Formula; Symmetry; Case; Method; Remark; Result
monoclinic HfO2; P21/c; Ca on Hf's site next to interstitial Li; HSE06; "the host may rearrange around Ca_Hf–Li_i(+1); the host may rearrange around Ca_Hf(0)"; association energy for (Ca_Hf-Li_i) (q = +1) formed from Ca_Hf (q = 0) + Li_i (q = +1) (positive = bound) 0.16 eV
monoclinic ZrO2; P2_1/c; nearest-neighbor Ta_Zr–H_i pair; PBE0; -; "association energy for (Ta_Zr-H_i) (q = +2) formed from Ta_Zr (q = +1) + H_i (q = +1) (positive = bound) -0.11 eV; association energy for (Ta_Zr-H_i) (q = 0) formed from Ta_Zr (q = +1) + H_i (q = -1) (positive = bound) 0.47 eV; association energy for (Ta_Zr-H_i) (q = -1) formed from Ta_Zr (q = 0) + H_i (q = -1) (positive = bound) 0.13 eV"
monoclinic HfZrO4; Pc; nearest-neighbor Al_Zr–V_O pair, ordered arrangement of the alloy atoms; HSE06; the host may rearrange around Al_Zr(+1); association energy for Fermi level at the host's own trapped hole's level (positive = bound) 0.64 eV
β-SiC; -; nearest-neighbor B_C–O_C pair; HSE06; -; "association energy for Fermi energy at the valence band edge (positive = bound) 0.23 eV; association energy for Fermi energy at mid-gap (positive = bound) 1.07 eV; association energy for Fermi energy at the conduction band edge (positive = bound) 0.71 eV; association energy for neutral pair from neutral constituents (positive = bound) 2.27 eV"